DFT results

| Compound | Space group | Theory | Highest Γ-point phonon frequency of the simulation cell [1/cm] |
|---|---|---|---|
| strontium aluminum oxide (SrAlO3) | Pm-3m | PET-OMat-S (machine-learned potential) | 687.6 |
| hafnium oxide (HfO2) | Pa-3 | DFT (r2SCAN) | 698.4 |